{"formula": "K₄Sn₂Ge₂As₂SbP", "sg": "Pm", "case": "2 + 2 superlattice", "xc": "r²SCAN", "mean Sn–neighbor distance (3 nearest neighbors) [Å]": 2.714, "mean Ge–neighbor distance (3 nearest neighbors) [Å]": 2.626}